{"formula": "InAlP2", "sg": "P-4m2", "case": "Ru on Al's site", "xc": "DD-RSH-CAM", "nearest-neighbour Ru–P distance, charge state -2 [Å]": 2.36, "Ru dopant offset from the lattice site at q = -2 [Å]": 0.00}